Simulation summary

| Compound | Symmetry | System | Functional | Remark | E_form [eV/atom] | experimental value |
|---|---|---|---|---|---|---|
| Al5InAs6 | P31m | - | GGA-PBEsol | - | -0.39 | - |
| ordered K0.75Li0.25NbO3 | R3m | - | GGA-PBEsol | - | -2.60 | - |
| BiSbTe2Se | - | sheet | GGA-PBE | - | -0.21 | - |
| ZrTi2SnTe8 | P2/m | - | PBE+D3(BJ) | - | -0.55 | - |
| TiVSnS6 | Cm | two-dimensional crystal, 1L | MACE-MPA-0 (machine-learned potential) | doubtful: it includes the strain energy of another functional's geometry | -0.77 | - |
| ordered Ga0.25Al0.75Sb | Pm | - | PET-MAD-S 1.6 (machine-learned potential) | - | -0.25 | - |
| ordered GaP0.8As0.2 | Imm2 | - | DFT-LDA | doubtful: it includes the strain energy of another functional's geometry | -0.39 | - |
| ZrO2 | Pca21 | - | GGA-PBEsol | doubtful: it includes the strain energy of another functional's geometry | -3.51 | ZrO2 (monoclinic, P21/c): formation enthalpy -258.5 kcal/mol (298 K) |
| ordered Hf0.25Zr0.5Ti0.25Se2 | P2/m | two-dimensional crystal, 1L | r2SCAN+D3(BJ) | - | -1.41 | - |
| TiSn2S4Se2 | C2/m | sheet, 1 layer | PET-OMat-S (machine-learned potential) | doubtful: it includes the strain energy of another functional's geometry | -0.60 | - |
| Li4AgCuSb2 | R3m | - | GGA-PBE | - | -0.44 | - |
| In2GaTe2Se | P3m1 | - | r2SCAN meta-GGA | - | -0.37 | - |
| RuNiAl2 | P4/mmm | - | r2SCAN meta-GGA | - | -0.74 | - |
| Co3NiSiGe | Pm | - | r2SCAN meta-GGA | doubtful: it includes the strain energy of another functional's geometry | -0.21 | - |
| Fe2Co5 | C2/m | - | PET-OMat-S (machine-learned potential) | - | 0.03 | - |
| ThIrCd | P-62m | - | optB88-vdW | doubtful: it includes the strain energy of another functional's geometry | -0.67 | - |